First-principles data

Within WC, In substituting for W in a sheet of WMoS3Se (1 in 6) (remark: doubtful) is found to have a workfunction of 5.59 eV.
The (010) facet of Au-Ag compound Au₃Ag₄ (Immm) (8.2 Å thick film) was studied in HSE06 hybrid DFT, where its workfunction equals 4.34 eV.
The (001) facet of ScCo₄Sn₂Ge₄ (scandium cobalt tin germanide) (I4̄2m) (8.3 Å thick film) was studied in DFT (PBEsol), where its workfunction equals 4.84 eV.
The (110) surface of Ti5Nb (Amm2) (7.8 Å film) was studied in r²SCAN+SOC, where its workfunction equals 3.62 eV.
The (110) facet of Fe-Pt-Au compound Fe₂PtAu (P4/mmm) (7.6 Å thick film) was studied in r2SCAN meta-GGA, where its workfunction equals 4.89 eV.
Within HSE06 hybrid DFT, the (100) facet of Ta-Nb-In compound TaNbIn (I4mm) (6.9 Å thick film) is found to have a workfunction of 3.47 eV.
The (101̄0) facet of Th-Ir-Al compound ThIrAl (P6̄2m) (12.3 Å thick film) was studied in r2SCAN meta-GGA, where its workfunction equals 2.83 eV.
The (100) surface of K2CuNbSe4 (Fddd) (4.3 Å film) was studied in r²SCAN+D3(BJ)-ATM (remark: doubtful: a missing or small moment may come from starting with too little spin, or none), where its workfunction equals 3.68 eV.
The (100) facet of Y₂Cu₂O₅ (yttrium copper oxide) (C2/m) (11.5 Å thick film) was studied in r2SCAN meta-GGA, where its workfunction equals 4.86 eV.
Bromine on the tellurium site (Br_Te) (next to 1 In and 2 Sb) in a sheet of BiInSb₂Te₆ (site fraction 1/12) was studied in DFT (PBEsol) (remark: doubtful), where its workfunction equals 4.40 eV.
A thin film exposing the (100) face of Mg-Sc-Sn compound Mg₂ScSn₃ (~9 Å thick ({110} of the parent tetragonal lattice), outermost Mg replaced by Zn) was studied in r2SCAN meta-GGA, where its workfunction equals 4.15 eV.
The (101) facet of Zr-Pd-In compound ZrPd₅In₄ (P4/mmm) (13.0 Å thick film) was studied in HSE12s, where its workfunction equals 4.35 eV.
The (10-10) surface of LaScNi2Sn2 (P-3m1) (15.3 Å film) was studied in DFT (PBEsol), where its workfunction equals 4.60 eV.
Within HSE06 hybrid DFT, the (100) facet of Ti₂RuNiGe₂ (titanium ruthenium nickel germanide) (Pmn2₁) (11.4 Å thick film) is found to have a workfunction of 4.35 eV.
The (100) facet of Ti-Ta compound TiTa (Cmmm) (6.9 Å thick film) was studied in HSE06 hybrid DFT (remark: doubtful: the cells may differ in a second way, such as a distortion that only some of them made, so their differences needn't come from the stated change), where its workfunction equals 4.87 eV.
Within r²SCAN+SOC, the (101) facet of Ta-W-Ru compound Ta₃WRu₂ (P4/mmm) (12.0 Å thick film) is found to have a workfunction of 4.30 eV.